Computed values

When CB electrons in Ba<sub>2</sub>Zn<sub>2</sub>ClF<sub>7</sub> (space group P2<sub>1</sub>/m) is calculated with r2SCAN + SOC, the Seebeck coefficient at 600 K and a carrier concentration of 1e+18 cm⁻³ is -508 μV/K, the Seebeck coefficient at 600 K and a carrier concentration of 1e+19 cm⁻³ is -312 μV/K and the Seebeck coefficient at 600 K and a carrier concentration of 1e+20 cm⁻³ is -135 μV/K.
We ran HSE06 + SOC on positive charge carriers (holes) in ScPSe<sub>2</sub>S<sub>2</sub> (space group P-1) and found that its Seebeck coefficient at room temperature and a carrier concentration of 1e+18 cm⁻³ is 623 μV/K, its Seebeck coefficient at room temperature and a carrier concentration of 1e+19 cm⁻³ is 426 μV/K, its Seebeck coefficient at room temperature and a carrier concentration of 1e+20 cm⁻³ is 234 μV/K and its Seebeck coefficient at room temperature and a carrier concentration of 1e+21 cm⁻³ is 83 μV/K.
When Bi<sub>3</sub>SbO<sub>7</sub> (space group P-1) is calculated with r2SCAN, the highest polar LO phonon frequency is 712 cm^-1.
When vacancy-ordered double perovskite Rb2PdBr6 (space group Fm-3m) is calculated with r2SCAN+rVV10 and r2SCAN, the mean LO phonon frequency ω<sub>LO</sub> is 11 meV.
When InSbS<sub>4</sub> (space group P2/m) is calculated with r2SCAN + SOC (remark: The undoped crystal's own electrons and holes change the coefficient by 10 μV/K or more up to 10¹⁸ per cm³ at 600 K and up to 10¹⁹ at 900 K, and the second set's often at heavier doping and lower temperature too. Those values, of which some even have their sign reversed, hang on the gap, and on giving electrons and holes the same relaxation time. r2SCAN usually makes a gap too narrow. HSE06 gives these bands a gap of 1.13 eV), the intrinsic Seebeck coefficient along the direction of highest electrical conductivity at room temperature is 474 μV/K, the intrinsic Seebeck coefficient along the direction of highest electrical conductivity at 600 K is 213 μV/K, the intrinsic Seebeck coefficient along the direction of highest electrical conductivity at 900 K is 50 μV/K, the 300 K undoped thermopower along the axis of second-highest σ is -942 μV/K, the 600 K undoped thermopower along the axis of second-highest σ is -526 μV/K and the 900 K undoped thermopower along the axis of second-highest σ is -366 μV/K.
When Fe<sub>3</sub>Co<sub>4</sub>Al (space group P4/mmm) is calculated with r2SCAN, the mean force-constant self-term for Fe is 198 N/m, the mean force-constant self-term for Co is 194 N/m and the mean force-constant self-term for Al is 172 N/m.
When AgCuAl2Te4 (space group I-4) is calculated with r2SCAN+rVV10, the vibrational free energy at 50 K is 27 meV per atom, the vibrational free energy at 100 K is 21 meV per atom, the vibrational free energy at 200 K is -4 meV per atom, the vibrational free energy at 298 K is -39 meV per atom, the vibrational free energy at 600 K is -191 meV per atom and the vibrational free energy at 1000 K is -452 meV per atom.
We ran r2SCAN on MgZnPtO<sub>4</sub> (space group Imma) and found that its mean force-constant self-term for Mg is 199 N/m, its mean force-constant self-term for Zn is 158 N/m, its mean force-constant self-term for Pt is 698 N/m and its mean force-constant self-term for O is 245 N/m.